Calculations on ZrBr2Cl2 [Cmmm] with DFT (r2SCAN) yield an electronic permittivity of 3.83.
With r2SCAN with independent particles and HSE06's gap, where absorption reaches 1 per μm, we obtain for Mg2 Mo2 O8 W1 [Cmc2$_1$] a photon energy at which absorption reaches 1 per μm of 2.79 eV.
Calculations on Cs1 Ga1 O2 [I$\bar{4}$2d] with DFT (r2SCAN) yield a density of 5.48 g/cm³, an energy above competing phases of 12 meV/atom and a cohesive energy of 4.28 eV/atom.
With r2SCAN, of the electrons alone, at long wavelengths, we obtain for hafnium carbodiimide [Pnnm] a birefringence of 0.615 and a refractive index of 2.108.
With r2SCAN+rVV10, we obtain for Sn2WO6 [P3] a mean electron effective mass of 1.03 m_e.
With DFT (r2SCAN), we obtain for Ge1 H1 Rh1 Y1 [P4/nmm] a volume of 15.0 Å³/atom.
Calculations on Al1 Li2 Pt1 [F$\bar{4}$3m] with DFT (r2SCAN) yield a plasma energy in r2SCAN of 7.56 eV, a resistivity at 300 K of a square wire 8 nm wide in r2SCAN of 20.1 μΩ cm, a phonon-limited resistivity at 77 K by Ziman's formula in r2SCAN of 1.03 μΩ cm, a rise of the phonon-limited resistivity with temperature at 300 K in r2SCAN of 0.39 % per K, a Drude lifetime of the electrons at 300 K in r2SCAN of 11.8 fs and a ratio of the highest to the lowest resistivity by direction in r2SCAN of 1.
Calculations on As3 Ba1 Be4 [P4/mmm] with DFT (r2SCAN) yield a net magnetic moment of 0.00 μB/atom.
Calculations on CdSb2Br2 [R-3m] (start: r²SCAN) with GW (G₀W₀@r2SCAN) yield a calculated band gap of 1.42 eV.
With at 0 K, r2SCAN, we obtain for tungsten trioxide [R3c] a largest clamped Pockels coefficient r of 55.22 pm/V, a largest clamped n³r of 670.7 pm/V and a clamped n³r over the permittivity along the field in the best direction of 21.09 pm/V.
In the lab, BeSe (F-43m) shows a smallest direct gap of 5.5 eV (zincblende, direct gap at zone centre). With hybrid DFT (HSE06), we obtain for zinc-blende beryllium selenide a calculated least direct gap of 5.38 eV.
With DFT (r2SCAN), we obtain for Cl2 H1 Li1 [Pmn2$_1$] a density of 1.93 g/cm³, an energy above competing phases of 16 meV/atom and a cohesive energy of 2.94 eV/atom.
With r2SCAN+rVV10, we obtain for Ba1 Br3 F1 Sn1 [P2$_1$/m] a net magnetic moment of 0.00 μB/atom.
With DFT (r2SCAN), we obtain for KAcZr2O6 [Cm] a calculated least direct gap of 4.16 eV.
Calculations on Ir3 N1 Ti2 Zr3 [P6$_3$/mcm] with a learned potential, quasi-harmonic to first order, on a structure that the potential relaxed and DFT didn't yield a mean linear thermal expansion at 300 K by a learned potential of 7.6 10⁻⁶/K, a mean linear thermal expansion from 300 to 1000 K by a learned potential of 8.1 10⁻⁶/K, a mean Grüneisen parameter at 300 K by a learned potential of 2.01, a thermal pressure coefficient at 300 K by a learned potential of 4.81 MPa/K, a thermal expansion along a at 300 K by a learned potential of 7.2 10⁻⁶/K and a thermal expansion along b at 300 K by a learned potential of 7.2 10⁻⁶/K.
Calculations on Li9Cr2F15 [Cm] with PBE0 yield a calculated band gap of 6.68 eV.